Simulation summary

We ran DFT (LDA) on InGa2AsSb2 [Cm] and found that its E_f is -0.2 eV/atom.
When Zn₅PbS₄Te₂ [Cm] is calculated with r²SCAN+rVV10, the E_f is -0.7 eV/atom.